Simulation summary

Nb2Sn3S3Se7 in P3m1 was studied in r2SCAN+rVV10, where its DOS within ~0.4 eV of EF equals 0.299 states/eV per atom.

Cu6AgNi in P2/m (at 2.5 GPa) was studied in HSE06, where its calculated bandgap equals 0.0 eV.